r2SCAN with HSE06 band edges gives substitutional Co on the La site in A-type lanthanum oxide (remark: a further charge may be stable; a charge may not be stable; this method missed its lab check) a lowest stable charge state of -4 e.
r2SCAN predicts that Al interstitial at the (11-21) twin boundary in WC-type TaN (one impurity atom per 0.66 nm²) (remark: not checked against measurements; the host has moments that may be an artifact) has a Rice-Wang embrittlement energy per solute atom, signed negative for embrittlers and positive for cohesion enhancers, solute not redistributed after cleavage of -3.31 eV, a work of separation with solute minus that without, per area (solute not moved to another surface site after cleavage) of -0.81 J m-2 and an interstitial free-surface segregation energy relative to bulk TaN, solute left where the cleavage places it (negative when bound) of -9.02 eV.
r2SCAN gives an O atom (bonded to 4 In; 3.26 Å from the defect) at interstitial H (charge -1; as a hydroxyl; nearest metals In at 2.5 Å, In at 2.7 Å, In at 2.9 Å, In at 2.9 Å and In at 3.1 Å) in amorphous In2O3 (remark: such values missed their lab check; a learned potential made the glass; the structure isn't a minimum in HSE06; it may ionize in a larger cell; metals trap two of the electrons, and in HSE06 such forms are almost never as stable as charge +1) a nuclear quadrupole coupling constant C_Q of ¹⁷O of -3.20 MHz and a quadrupolar asymmetry of 0.76.
r2SCAN gives cubic AlAs (aluminum arsenide) (F-43m) (biaxial tension, ε_xx = ε_yy, σ_zz = 0, z ⊥ (110)) an Al-As bond length (most elongated bond) under a biaxial strain of 10% of 2.675 Å, an Al-As bond length (most elongated bond) under a biaxial strain of 12% of 2.729 Å, an Al-As bond length (most elongated bond) under a biaxial strain of 14% of 2.784 Å, an Al-As bond length (most elongated bond) under a biaxial strain of 16% of 2.848 Å, an Al-As bond length (most elongated bond) under a biaxial strain of 18% of 2.913 Å and an Al-As bond length (most elongated bond) under a biaxial strain of 20% of 2.982 Å.
HSE06 predicts that an Al vacancy in the near-interface region of Si3N4 on polar-face Al0.25Ga0.75N (d = 3.9 Å from interface 2 into Al0.25Ga0.75N, (000-1) N-face of Al0.25Ga0.75N abutting Si3N4, NN: 4 N) (remark: one site in one model; a metastable level; the defect moves or rebonds away from this site; this method missed its lab check; includes rebonding) has a position of the vertical +2 → +1 level above the top of the valence band of Al0.25Ga0.75N of 2.67 eV, an ionic relaxation energy in charge state +1 after a vertical transition from charge state +2 of 1.72 eV and a total mass-weighted displacement, +2/+1 of 10.9 amu^½ Å.
HSE06 ΔSCF predicts that an O atom (bonded to 3 Ga at 1.93 to 2.04 Å; 3.7 Å from the defect's centre; 4.0 Å into the amorphous InGa3Zn2O8 from the other interface) at an O vacancy with added 2 H (charge +4; 6.2 Å into the amorphous InGa3Zn2O8 from the interface) in a stack of non-crystalline HfO2 layer over a non-crystalline InGa3Zn2O8 underlayer (remark: atoms' shifts narrowly missed their lab check; one small model of the interface; includes a wider rearrangement of the stack; atoms move off their sites; the passivant doesn't stay bonded at the defect) has an O 1s core-level shift with respect to the mean binding energy in the interior of a-InGa3Zn2O8 without the defect of 0.32 eV.
PBEsol predicts that a foreign Ag atom on the (111) crystal face of cubic Ir (iridium) (Fm-3m) (Ag dopant occupying a surface Ir lattice site at the step foot, one dopant per 8.1 Å step length, non-reconstructed (332) vicinal slab, 12.5 Å terraces, close-packed B-step with a triangular microfacet) has a height relative to the unrelaxed step edge of -2.06 Å, a lateral offset from the unrelaxed step edge toward the lower terrace of 0.92 Å and a shortest silver-iridium distance of 2.69 Å.
r2SCAN+rVV10//rev-vdW-DF2 predicts that solid In2(dmae)2(Me)4 (molecular crystal, space group Pna21) (remark: the same calculation in rev-vdW-DF2 missed its lab check on differences between like compounds; melting and decomposition are ignored) has a common logarithm of the equilibrium vapor pressure in Pa at 25 °C of -3.5, a common logarithm of the equilibrium vapor pressure in Pa at 50 °C of -1.9, a common logarithm of the equilibrium vapor pressure in Pa at 100 °C of 0.8, a common logarithm of the equilibrium vapor pressure in Pa at 150 °C of 2.8 and a sublimation temperature T_sub at a vapour pressure of 1 mmHg of 405 K.
RPBE//rev-vdW-DF2 gives the reaction Hf(CH3)Cp2* → HfCp2* + CH3* on Hf/N-terminated HfN(100) (remark: this method puts whole depositions too far uphill) a reaction energy E_rxn, non-interacting separate adsorbates of -0.53 eV.
PBEsol gives polar orthorhombic (Pca21) Hf0.5Zr0.5O2 with Er on 6.25% of the cation sites and compensating vacancies on 1.56% of the O sites ((111) film at -2% biaxial strain, one quasi-random Hf15Zr15Er2O63 cell, uniform polarization reversal with the polar and spacer layers swapping roles) (remark: the same calculation in r2SCAN+rVV10 missed its lab check; real films switch at far lower fields) an intrinsic switching field from the maximum slope of the energy path, forward of 8.3 MV/cm and an intrinsic coercive field for backward switching, from the steepest slope of the energy path of 6.8 MV/cm.
RPBE ΔSCF on r2SCAN+rVV10 geometries gives a C atom (bonded to 3 H and Hf, and to 3 Ru of the surface) of intact adsorbed Hf(MeCp)2Me(OMe) on adsorbate-free Ru(0001) (adsorption density 0.63 nm⁻²) (remark: not checked against measurements; partly dissociated, with a bond stretched by over 18%; at best metastable, as a reacted form is lower) a core-level C 1s binding-energy shift (relative to C bonded to 3 H and Hf in gaseous Hf(MeCp)2Me(OMe), after adding the adsorbate-free surface's work function) of 1.44 eV.
HSE06-D3(BJ)//r2SCAN+rVV10 predicts that the ligand transfer F* + SiFCl3 → Cl* + SiF2Cl2, which hands Cl to a top Li atom (originally bonded to 5 F) on LiF(100) (1.18 nm² cell) (remark: r2SCAN+rVV10 missed its lab check on barriers; a lower path may exist; the saddle may be that of another motion) has an activation energy E_a, referenced to the adsorbed state of 0.80 eV, a ΔE_TS (relative to the separated reactants) of 0.20 eV, an E_a,rev (from the adsorbed products) of 0.99 eV and an overall activation barrier including product desorption (maximum energy increase from any state to a subsequent one) of 0.80 eV.
HISS gives phosphorus substituting for silicon with added hydrogen close to the interface between HfO2 and Si(001) (in the silicon, 3.1 Å away from interface 1 with HfO2, top (001) face) (remark: one site in one model; its depth differs with its charge; not checked against measurements) an E_b(H) at constant q = +1 (vs. free H atom, E_b > 0 means bound) of 0.97 eV, an E_b(H) at constant q = 0 (vs. free H atom, E_b > 0 means bound) of 2.11 eV, an energy required to remove H as a free atom with E_F at the top of the Si valence band of 3.54 eV, an energy gained on binding a free hydrogen atom when the Fermi level lies at silicon mid-gap of 2.84 eV and a BE relative to gas-phase atomic H (E_C − E_F = 0 in Si, positive = favorable binding) of 2.13 eV.
r2SCAN on HSE06 geometries gives a defect pair of substitutional Ca on the Y site and substitutional N on the O site in cubic yttrium oxide (Ia-3) (charge +2, spin 1, on the Y site with 6 O at a mean 2.28 Å, about C1 symmetry, nucleus: Y with 5 O at 2.16 to 2.31 Å and 1 N at 2.70 Å, 2.7 Å from the atom with the most spin) (remark: the isotropic part lacks core polarization) an isotropic HFCC of ⁸⁹Y of -2.70 MHz and an anisotropic ⁸⁹Y hyperfine parameter b (A∥ = a + 2b) of -1.12 MHz.
rev-vdW-DF2 gives an ordered monolayer of the phosphonic acid C7H9O3P (R-PO(OH)2 → RPO3H* + H*, R = benzyl, H* on a surface anion) on clean anatase TiO2(101) surface (areal density 3.45 nm⁻², 2-molecule supercell) (remark: this kind of calculation missed its lab check) a d_SAM (top uncoated-surface atom to top adsorbate atom, excl. H) of 7.2 Å.
HSE06 at r2SCAN's lattice gives a defect pair of substitutional C on the O site and substitutional C on the O site in beta-gallium oxide (q = +1, 3-fold coordinated O site, Ci symmetry) a C–C bond length at the defect of 1.298 Å.